formula	space group	case	theory	remark	largest local spin magnetic moment μ_spin [μ_B]
V8AlGe2	C2/m, No. 12	(001) surface, 11.2 Å thick film	r2SCAN+D3(BJ)-ATM	doubtful	2.373
Np2Se5	P4_2/nmc, No. 137	(001) surface, 5.2 Å thick film	r²SCAN	doubtful: the k-mesh, or the interpolation on it, may be too coarse	3.719
FeWO4Cl	P4/nmm, No. 129	-	optB88-vdW	not the ground state	3.949
Ruddlesden-Popper Ba2ZrO4	I4/mmm, No. 139	C dopant on an O site (next to 2 Zr), on 1 of 20 sublattice sites	PBEsol+SOC	doubtful: differences from other cells or methods may come from unequal k-meshes, smearings or other settings	0.664
K2H2AlOF5	Cmcm, No. 63	Sn dopant on an Al site, on 1 of 4 sublattice sites	GGA-PBEsol	doubtful: differences from other cells or methods may come from unequal k-meshes, smearings or other settings	0.229
Ag2V3S6Se	P-62m, No. 189	(10-10) surface, 9.4 Å thick film	r²SCAN	doubtful	1.406
Rb2CoI4	P21/m	-	GGA-PBEsol	-	2.254
EuAgSeF	P4/nmm	(101) surface, 11.1 Å film	HSE06	-	6.870